r²SCAN gives rhombohedral N16W4Y7Zr (R-3m) a ΔH_f of -1.27 eV/atom. r²SCAN gives the (10-10) face of hexagonal As3SiTi4 (P-6m2) a surface formation energy of 1.17 J m-2. r²SCAN predicts that the (001) face of orthorhombic IrRe8W (Amm2) has a surface formation energy of 3.10 J m-2. HSE gives orthorhombic O6RuWY (Pna21) a calculated band gap E_g of 1.57 eV. r²SCAN predicts that orthorhombic PdPtS2 (Pmmm) (temperature: 300) has a lattice thermal conductivity along the c axis at 300 K (BTE, r2SCAN) of 41.53 W/m-K. r²SCAN+rVV10 gives tetragonal silver aluminum telluride (AgAlTe2) (P-4m2) a mass density of 5.36 g/cm³, an E_hull (compound itself excluded from the hull) of 30 meV atom⁻¹ and a cohesive energy of 3.35 eV/atom. the bands' velocities (r²SCAN, with PBEsol's spin-orbit correction) gives tetragonal ordered ZrSn0.5Ge0.5Te (P4/nmm) (spin-orbit: if heavy) a plasma frequency ω_p (r²SCAN, with any spin-orbit correction) of 2.09 eV. HSE06+D3 gives orthorhombic BrGaTe (Pnnm) a magnetization M of 0.00 μ_B/atom.